First-principles data

| Compound | Space group | Theory | Elastic stiffness constant C15 [GPa] |
|---|---|---|---|
| Cu₃ScSe₃ | R-3 | r²SCAN | -5.4 |